{"compound": "freestanding Hf₀.₅Zr₀.₅O₂ membrane with (010) faces and 6 cation layers, derived from the polar oIII polymorph (Pca2_1)", "system": "polar c axis, layer-by-layer Hf/Zr ordering, 1 adsorbed HF per face per 27 Å² surface unit cell", "method": "r2SCAN+rVV10", "remark": "not checked against measurements", "surface stress along the 5.06 Å cell edge (tensile positive) [N/m]": -2.52, "surface stress σs perpendicular to the 5.06 Å cell vector (negative if compressive) [N/m]": 0.72, "magnitude of the surface shear stress along the 5.06 Å cell edge [N/m]": 0.16}